Compound, Space group, System, Theory, Remark, Result
O5SeTi6, "P-62m, No. 189", "+2% equibiaxial strain in (10-10), other strain components zero", GFN1-xTB (tight binding), -, "energy relative to the unstrained cell 9.825 meV/atom; mean in-plane stress, positive in tension 6.433 GPa"
Hf2N2Se, "Immm, No. 71", -, MVS, -, calculated band gap 2.70 eV
cubic perovskite CsHgF3, Pm-3m, -1.2% biaxial strain in the (111) plane, DFT-r2SCAN, doubtful, hole mass (harmonic mean over directions) 0.865 m_e
SrPbO3, I4/mcm, -, DFT (LDA), -, highest zone-centre vibration of the computed cell 633.4 cm⁻¹
AgO2S2VZn, "C2, No. 5", -, PET-OMAD-S (machine-learned potential), -, volume 18.3 Å³ per atom
AlGe2Hf2, "C2/m, No. 12", -, DFT-PBEsol, -, density of states within about 0.4 eV of the Fermi level 0.388 states/eV per atom; highest zone-centre vibration of the computed cell 378.7 cm⁻¹
AgFPbSe, "P4/nmm, No. 129", under biaxial strain of -1% in the (001) plane, HISS, -, calculated smallest direct gap 2.727 eV
Sr2CaGaN3, P4/mmm, +3.6% shear strain between [110] and [001], SOGGA, without LO-TO splitting, top optical phonon 806 cm⁻¹
AgIn5S4Se4, "P-42m, No. 111", -, r2SCAN+D3(BJ)-ATM, doubtful, hole mass (harmonic mean over directions) 0.948 m_e
CrB-type niobium monoboride, -, -, r2SCAN+SOC, -, density of states within about 0.2 eV of the Fermi level 0.234 states/eV per atom; mean Fermi velocity 5.820 10⁵ m/s
ZnIn3AsTe4, P1, -, DFT-HSE06, -, lowest optical phonon at the zone centre (negative if imaginary) 54.90 cm⁻¹
F2GeN2Sr2, "P-3m1, No. 164", -, DFT-r2SCAN, without LO-TO splitting, top optical phonon 1013 cm⁻¹
BiCuO2, "P63/mmc, No. 194", cell parameters taken from YCuO2, DD-RSH-CAM, -, calculated band gap 2.04 eV
AsIn4P2Sb, "P3m1, No. 156", under biaxial strain of -2% in the (0001) plane, DFT-r2SCAN, -, lowest optical phonon at the zone centre (negative if imaginary) 30.55 cm⁻¹
STeZr2, "Pmc21, No. 26", -, DFT-PBEsol, -, bulk modulus 89 GPa
W4Si3Ge5, Imm2, at 15 GPa, optB88-vdW, -, volume 13.9 Å³ per atom
As4BrI3Se4, "Cm, No. 8", -, rVV10, -, hole mass (harmonic mean over directions) 0.809 m_e; shear modulus (Hill average) 9.12 GPa; Young's modulus (Hill average) 24.07 GPa; highest zone-centre vibration of the computed cell 227.7 cm⁻¹; energy of mixing from AsSeBr and AsSeI in the P21/m structure 1.960 meV/atom; Poisson's ratio (Hill average) 0.320
AuCa2Pd, "Amm2, No. 38", -, DFT-PBEsol, -, energy of formation -0.71 eV per atom
Au3Se4V, "P-43m, No. 215", -, r2SCAN+rVV10, -, calculated band gap 0.72 eV
P2V3Zr, "I4mm, No. 107", -, DFT-HSE06, -, elastic constant C33 362.7 GPa; elastic constant C44 107.4 GPa; Poisson's ratio (Hill average) 0.317
AlAuBa2, "Amm2, No. 38", cell parameters taken from Ba2MgAu, DFT-HSE06, -, calculated band gap 0.00 eV
IrGa2, P-62m, -, rev-vdW-DF2, -, calculated band gap 0.00 eV
Cd4Mg2SSe4Te, "C2/m, No. 12", under biaxial strain of -0.75% in the (001) plane, LC-ωPBE, doubtful, calculated smallest direct gap 4.825 eV
W2Mo2Si7Ge, I4mm, at 3 GPa, DFT-r2SCAN, -, volume 13.4 Å³ per atom